Simulation summary

gas-phase oxidative addition Ru(chd)(CO)2 + NH3 → RuH(NH2)(chd)(CO)2, chd: 1,3-cyclohexadiene
functional: PW6B95-D3(BJ)//ωB97X-D3(BJ)
remark: the same calculation in ωB97M-V missed its lab check on transition metals' reaction enthalpies
enthalpy of reaction at 298 K: 29.3 kJ/mol

gas-phase reaction Ir(allyl)(chd) + NH3 → Ir(NH2)(chd) + propene, chd: 1,3-cyclohexadiene
functional: CCSD(T)//PBE0-D3(BJ)
remark: not checked against measurements
reaction enthalpy at 298 K: 42.5 kJ/mol

gas-phase reaction Al(NMe2)3 + NH3 → Al(NH2)(NMe2)2 + HNMe2
functional: ωB97M(2)//PBE0-D3(BJ)
remark: not checked against measurements
reaction enthalpy at 298 K: -1.7 kJ/mol

gas-phase reaction AlH3(NEtMe2) + NH3 → AlH2(NH2)(NEtMe2) + H2
functional: r2SCAN-D4//PBE0-D3(BJ)
remark: not checked against measurements
reaction enthalpy at 298 K: -68.6 kJ/mol

metathesis reaction MoCl₅ + Zn(C₂H₅)₂ → Mo(C₂H₅)Cl₄ + Zn(C₂H₅)Cl in the gas phase
functional: r2SCAN-D4//ωB97X-D3(BJ)
remark: not checked against measurements
enthalpy of reaction at 298 K: -90.9 kJ/mol

gas-phase reaction AgCp + H2O → Ag(OH) + CpH
functional: ωB97M(2)//PBE0-D3(BJ)
remark: not checked against measurements
reaction enthalpy at 298 K: 63.2 kJ/mol

gas-phase silylation reaction TaCl₅ + Si₂H₆ → Ta(SiH₃)Cl₄ + SiH₃Cl
functional: CCSD(T)//ωB97X-D3(BJ)
remark: not checked against measurements
enthalpy of reaction at 298 K: 30.6 kJ/mol

gas-phase reaction TiCp2Cl2 + NH3 → TiCpCl2(NH2) + CpH
functional: ωB97M(2)//PBE0-D3(BJ)
remark: not checked against measurements
reaction enthalpy at 298 K: 58.9 kJ/mol